{"compound": "molecular N2 at an interstitial site in a-InGaZnO4 with a reduced density of 5.24 g/cm³", "system": "vs. gas-phase N2, Fermi level set to the CB edge", "method": "DD-PBE0", "remark": "a learned potential made the glass; not checked against measurements; without dispersion", "standard deviation over sites beside voids of the formation energy (charge 0) [eV]": 0.14}